DFT results

According to r²SCAN with a full core hole, a random O atom in InGaZnO4 (amorphous, low density, 5.24 g/cm³) (undefected) (remark: such values missed their lab check; a learned potential made the glass) has an onset of the O K-edge absorption (where the cross-section reaches 0.25 Mb, with 1 eV broadening, calibrated to ZnO's measured peak, mean over the 4 sites where it's bonded to 1 Ga and 2 Zn) of 532.20 eV, an onset of the O K-edge absorption (where the cross-section reaches 0.25 Mb, with 1 eV broadening, calibrated to ZnO's measured peak, mean over the 3 sites where it's bonded to 2 In and 1 Ga) of 531.84 eV, an onset of the O K-edge absorption (where the cross-section reaches 0.25 Mb, with 1 eV broadening, calibrated to ZnO's measured peak, mean over the 7 sites where it's bonded to 2 In and 2 Zn) of 531.87 eV, an onset of the O K-edge absorption (where the cross-section reaches 0.25 Mb, with 1 eV broadening, calibrated to ZnO's measured peak, mean over the 6 sites where it's bonded to 1 In and 2 Ga) of 532.26 eV, an onset of the O K-edge absorption (where the cross-section reaches 0.25 Mb, with 1 eV broadening, calibrated to ZnO's measured peak, mean over the 13 sites where it's bonded to 1 In, 1 Ga and 1 Zn) of 531.86 eV and an onset of the O K-edge absorption (where the cross-section reaches 0.25 Mb, with 1 eV broadening, calibrated to ZnO's measured peak, mean over the 3 sites where it's bonded to 1 In, 1 Ga and 2 Zn) of 532.15 eV.